Computed values

Within ωB97M-V/SMD//B3LYP-D4, the aqueous cleavage of the Al-N bond of AlF2(H2O)-NHAl(OH)2(H2O) (a cluster model of AlN) by H2O2 (keeping its O-O bond) (3 further explicit waters, etchant at 1 mol/L, a path on which the metal first binds the new group) (remark: this method missed its lab check; the change with temperature is unreliable; the metal has fewer neighbors than in many solids, so may react far more easily than its film; the metal may hold too few waters; ωB97M-V's barriers on metals are below measured ones; forms with a further bridge, which can be much lower, were left out) is found to have a free energy of activation ΔG_act (80 °C, max. rise from reactants or any prior minimum) of 63.3 kJ/mol and a log10(k_Eyring/s⁻¹) per bond at 80 °C with 1 mol/L etchant of 3.5.